Computed values

[rev-vdW-DF2] hydroxylated (-111) surface of monoclinic HfO2 with 2.3 terminal OH/nm² and 2.3 bridging OH/nm², band of the bend of OH bonded to two Hf (the 3rd highest in wavenumber of 5 such; 2 modes per cell) at the reacting site before the step O-H* + RuCp2 → O-Ru(C5H5)* + CpH, lateral cell size 1.3 nm² (remark: such values missed their lab check in r2SCAN+rVV10): intensity-weighted average harmonic wavenumber = 810 cm^-1